DFT results

| Compound | Symmetry | Theory | Remark | Formation energy from the elements [eV/atom] |
|---|---|---|---|---|
| V3Cu4 | P6/mmm | vdW-DF-cx | - | 0.2 |
| NiCu3 | Pmmm | DFT (LDA) | doubtful: it includes the strain energy of another functional's geometry | 0.0 |